* cobalt phosphosulphide [Pbca], element: P: r2SCAN average P 2p3/2 screening shift 0.29 eV